DFT results

| Crystal | System | Theory | Remark | Isotropic ¹⁷O hyperfine coupling [MHz] | Principal ¹⁷O hyperfine value (smallest in size) [MHz] | Principal ¹⁷O hyperfine value (middle in size) [MHz] | Principal ¹⁷O hyperfine value (largest in size) [MHz] |
|---|---|---|---|---|---|---|---|
| amorphous InGaZnO4 | O atom (neighbours Ga at 1.88 Å (which has 3 O), Ga at 1.90 Å (4 O), Ga at 1.98 Å (5 O), In at 2.63 Å (6 O); 3.23 Å from the defect) at an O vacancy (charge +1; the missing O was bonded to 1 Ga and 3 Zn; nearest metals Ga at 1.6 Å, Zn at 2.0 Å, Zn at 2.7 Å, Zn at 2.8 Å and Ga at 3.6 Å) | r2SCAN | not checked against measurements; a learned potential made the glass; this form is never the stable one in HSE06 | -22.2 | -10.2 | -10.5 | -45.7 |